At the DFT (r2SCAN) level, Fe substituting for Co (site 1 of 4) in Co4Si5 (P21/m) (1 in 16) shows a substitution energy E_sub of 0.84 eV.